r2SCAN run on WNbTe2S2, free-standing 2D crystal (remark: doubtful: it includes the strain energy of another functional's geometry) finished: ΔE_mix vs. isostructural 2D NbWS4 and 2D NbWTe4 = 7.935 meV per atom
PBEsol run on Al5P4As [I-4], (100) surface, 13.1 Å film finished: electron affinity (EA) = 4.75 eV
PBEsol run on B1 zinc monoxide(110) slab, d_slab = 9.2 Å (remark: doubtful: it includes the strain energy of another functional's geometry) finished: γ_surf = 1.59 J m⁻²
r2SCAN+SOC run on Ti3Hf2CN4 [R-3m, No. 166], neutral Ti vacancy defect (VTi) (site 2 of 2), 40 atoms/cell finished: D(E) averaged from about 0.4 eV below to about 0.4 eV above E_F = 0.347 states/eV per atom
r2SCAN+D3(BJ) run on trilithium bismuthide(0001) slab [P6_3/mmc, No. 194], d_slab = 4.3 Å finished: ionisation energy = 3.05 eV; vs expt.: Li3Bi (Fm-3m): ionisation energy = 3.6 eV (photoemissive threshold)
PBEsol run on lithium gallium disulfide(11-20) slab [P3m1, No. 156], d_slab = 3.8 Å finished: computed band gap = 3.16 eV; vs expt.: bulk LiGaS2 (Pna21): band gap = 4.15 eV
PBE run on AlCuNi(100) slab [I4mm, No. 107], d_slab = 5.8 Å finished: E_vac − E_F = 4.40 eV
PET-OMat-S (machine-learned potential) run on palladium diarsenide(001) slab [Pa-3, No. 205], d_slab = 11.9 Å finished: γ_surf = 0.68 J m⁻²
PBE+D4 run on AgKSb2S4(100) slab [C2, No. 5], d_slab = 10.2 Å finished: ionisation energy = 4.96 eV
PBE+D3 run on Sr2BaNa3P3 [Amm2, No. 38] finished: mean atomic volume = 26.3 Å³/atom
PBEsol run on SnAuCu(001) slab [I4/mmm, No. 139], d_slab = 6.4 Å (remark: doubtful) finished: D(E) averaged from about 0.2 eV below to about 0.2 eV above E_F = 0.379 states/eV per atom
r2SCAN run on SnPtCdLi [F-43m, No. 216] finished: heat of formation = -0.51 eV per atom
HSE06 run on GeSb2SeTe3 [R3m, No. 160], free-standing 2D crystal, 1L (remark: doubtful) finished: electron affinity (EA) = 3.97 eV
PBE run on stishovite (SiO2) [P42/mnm], (110) surface, 5.9 Å film (remark: doubtful: it includes the strain energy of another functional's geometry) finished: γ_surf = 0.79 J m⁻²; vs expt.: SiO2 (phase not stated): mean surface energy = 0.307 J/m² (silica)
rSCAN run on Ga2AlNP2 [Cm], (010) surface, 7.3 Å film finished: ionisation energy = 5.84 eV
HSE06@PBE run on ZnAgLaAs2(11-20) slab [P3m1, No. 156], d_slab = 6.4 Å finished: computed minimum direct band gap = 1.068 eV
WC run on titanium(III) nitride finished: D(E) averaged from about 0.2 eV below to about 0.2 eV above E_F = 0.422 states/eV per atom, average electron speed at the Fermi level = 7.071 10⁵ m/s
PBE run on ordered Ga0.4Al0.6P0.4As0.6 [R3m, No. 160] finished: computed minimum direct band gap = 1.265 eV
PBE run on LiRbS(100) slab [P4/nmm, No. 129], d_slab = 8.7 Å (remark: doubtful: it includes the strain energy of another functional's geometry) finished: γ_surf = 0.40 J m⁻²
HSE06@PBE run on HfSn2S6 [R-3], sheet, 1 layer finished: computed minimum direct band gap = 2.145 eV
PBE run on Nb2LuYO8 [P1, No. 1] finished: mean atomic volume = 12.0 Å³/atom
MACE-MPA-0+D3(BJ) (machine-learned potential) run on ordered Al0.75Ga0.25Te0.375Se0.625 [Pm, No. 6] finished: arithmetic mean of the Voigt and Reuss shear moduli = 17.51 GPa, Hill Young's modulus E_H = 44.02 GPa, frequency of the highest optical mode at Γ in the computed cell = 402.3 1/cm, Poisson's ratio (Voigt–Reuss–Hill average) = 0.257
LDA run on CuPt-ordered InGaP2 [R3m], (11-20) surface, 6.1 Å film (remark: doubtful: it includes the strain energy of another functional's geometry) finished: γ_surf = 0.87 J m⁻²
LAK run on Pb2ZrTiO6 [I4mm] (remark: doubtful: the cell and its end members may not have kept one structure) finished: mixing enthalpy with respect to P4mm PbTiO3 and P4mm PbZrO3 = 7.272 meV per atom